Computed values

Y<sub>8</sub>GeSi<sub>3</sub>Se<sub>4</sub> (R-3m)
functional: r2SCAN meta-GGA
Y 4d contribution to N(E<sub>F</sub>) in states per eV per Y atom: 0.15
Ge 4s contribution to N(E<sub>F</sub>) in states per eV per Ge atom: 0.00
Ge 4p contribution to N(E<sub>F</sub>) in states per eV per Ge atom: 0.20
Si 3p contribution to N(E<sub>F</sub>) in states per eV per Si atom: 0.19
Se 4p contribution to N(E<sub>F</sub>) in states per eV per Se atom: 0.042